DFT results

D024 Pd$_3$Zr(0001) surface by RPA, on RPBE's structures => E$_{ads}$(H) from the RPA -0.57 eV
B2 PdCu (space group Pm-3m), (110) surface, sites: 1 by RPA, on RPBE's structures => E$_{ads}$(H) from the RPA -0.53 eV